| Crystal | Space group | Case | Method | Remark | Result |
|---|---|---|---|---|---|
| platinum disulphide (PtS2) | - | neutral sulfur on the platinum site in a sheet, 36-atom simulation cell | revPBE | - | VBM depth below vacuum 5.51 eV |
| C2HfN2Zr3 | Cmmm | - | GGA-PBE | - | mean atomic volume 12.5 Å³ per atom |
| GeHf2O8Si | Immm | - | GGA-PBE | - | CBM effective mass 0.41 m_0 |
| SnGeS2Se2 | C2/m | neutral Sn vacancy, 36-atom cell, from the pure elements | r2SCAN+rVV10 | doubtful: it includes the strain energy of another functional's geometry | defect formation enthalpy ΔHf 3.80 eV |
| AlAs2GaIn2P2 | Cmm2 | - | r²SCAN | - | E_form -0.46 eV atom⁻¹ |
| CoFe2 | - | (001)-oriented slab, ~12 Å slab cut parallel to {110} of the cubic parent structure, with Ru occupying the outermost Fe sites | GGA-PBE | - | near-Fermi-level density of states (DOS, window half-width ≈ 0.2 eV) 1.422 states/eV per atom; DOS spin polarization near EF -23.76 %; maximum local spin moment 2.509 Bohr magnetons |
| CsF3Hg | P4/mmm | neutral missing mercury atom, -1.2% biaxial (001) strain, 30-atom supercell, elemental reference states | LDA | - | defect formation enthalpy ΔHf 4.16 eV |
| alpha-cristobalite-like carbon dioxide(001) surface | P41212 | film 12.7 angstroms in thickness | WC | - | VBM depth below vacuum 8.83 eV |
| rock-salt lead monotelluride | Fm-3m | neutral missing tellurium atom, Te-rich case, periodic cell with 32 atoms | PET-MAD-S 1.6 (machine-learned potential) | - | defect formation enthalpy ΔHf 2.26 eV |
| Co4GeSi3 | R3 | neutral Co-on-Ge antisite, 32-atom cell, from the pure elements | optB86b-vdW | doubtful: it includes the strain energy of another functional's geometry | defect formation enthalpy ΔHf 1.10 eV |
| ScSbSeTe2 | R3m | neutral Se vacancy, 35-atom cell | LDA | - | theoretical maximum bandgap in the neighbourhood of the Fermi energy 0.518 eV; theoretical energy of the lowest unoccupied state relative to the highest occupied state 0.068 eV |
| hafnium zirconate (HfZrO4) | Pmmn | (010) surface plane, film 3.6 angstroms in thickness | GGA-PBE | - | conduction band minimum below the vacuum level 2.48 eV |
| AsMn2P | Pmc21 | - | AM05 | - | near-Fermi-level density of states (DOS, window half-width ≈ 0.2 eV) 0.531 states/eV per atom; DOS spin polarization near EF -51.70 %; maximum local spin moment 1.539 Bohr magnetons |
| CrI3 | - | sheet | vdW-DF2 | - | maximum local spin moment 2.956 Bohr magnetons |
| YBCO (YBa2Cu3O7) | - | N substituting for O (site 2 of 4), 14.3% N | LDA | - | near-Fermi-level density of states (DOS, window half-width ≈ 0.4 eV) 0.565 states/eV per atom |
| Cd4S3Te | P-43m | - | LDA | - | mean atomic volume 26.1 Å³ per atom |